Computed values

| crystal | case | method | remark | result |
|---|---|---|---|---|
| GeSb2Se2Te2 | neutral Ge antisite on the Se site (next to 3 Sb) in a sheet, 28-atom cell | DFT (PBEsol) | - | geometric thickness (center to center of the outermost atoms) 10.95 Å; average nearest-neighbor outward relaxation at the defect site -0.126 Å; largest host-atom relaxation distance 0.183 Å |
| MnP2GeSe6 | neutral Ge antisite on the P site in a sheet, 30-atom cell | DFT (PBEsol) | - | geometric thickness (center to center of the outermost atoms) 3.467 Å; average nearest-neighbor outward relaxation at the defect site 0.128 Å; largest host-atom relaxation distance 0.157 Å |
| aluminum nitride (AlN) | neutral vacancy on the Al sublattice in a sheet, 32-atom cell | DFT (PBE) | - | geometric thickness (center to center of the outermost atoms) 0.000 Å; average nearest-neighbor outward relaxation at the defect site 0.105 Å; largest host-atom relaxation distance 0.105 Å |
| ZrPtS2Se2 | I substitutional on S (next to 1 Pt and 2 Zr) in a sheet, 25% I | DFT (r2SCAN) | - | geometric thickness (center to center of the outermost atoms) 4.032 Å; average bond length at the dopant site (3 nearest neighbors) 3.173 Å; relative variation of the area per atom 0.174 % |
| molybdenum disulfide (MoS2) | Cl substitutional on S in a sheet, 12.5% Cl | DFT (r2SCAN) | - | geometric thickness (center to center of the outermost atoms) 3.250 Å; average bond length at the dopant site (3 nearest neighbors) 2.545 Å; relative variation of the area per atom 1.581 % |
| FeCoTe2 | Cu substitutional on Fe in a sheet, under +0.75% of biaxial strain in its plane, 11.1% Cu | DFT (PBEsol) | doubtful: the cells may be in different spin or electronic states, so their differences needn't come from the stated change | geometric thickness (center to center of the outermost atoms) 3.369 Å; average bond length at the dopant site (8 nearest neighbors) 2.622 Å |
| WSeTe | neutral W antisite on the Te site in a sheet, under +1.2% of biaxial strain in its plane, 36-atom cell | DFT (PBEsol) | - | geometric thickness (center to center of the outermost atoms) 3.667 Å; average nearest-neighbor outward relaxation at the defect site 0.002 Å; largest host-atom relaxation distance 0.176 Å |
| titanium hydride (TiH2) | (101)-oriented film, about 8 Å thick, with Cl for the outermost H | DFT (PBEsol) | - | geometric thickness (center to center of the outermost atoms) 8.461 Å; distance from a substituent to the closest unsubstituted atom of the slab 2.393 Å |
| Bi2Te3 | Si substituting for Bi in a sheet, 25% Si | DFT (PBEsol) | - | geometric thickness (center to center of the outermost atoms) 7.487 Å; average bond length at the dopant site (6 nearest neighbors) 2.854 Å; relative variation of the area per atom -6.080 % |
| lead sulfide (PbS) | neutral vacancy on the S sublattice in a sheet, 36-atom cell | DFT (LDA) | - | geometric thickness (center to center of the outermost atoms) 2.931 Å; average nearest-neighbor outward relaxation at the defect site -0.146 Å; largest host-atom relaxation distance 0.300 Å |
| germanium disulfide (GeS2) | In substitutional on Ge in a sheet, 8.33% In | DFT (PBEsol) | - | geometric thickness (center to center of the outermost atoms) 3.148 Å; average bond length at the dopant site (4 nearest neighbors) 2.467 Å; relative variation of the area per atom 0.599 % |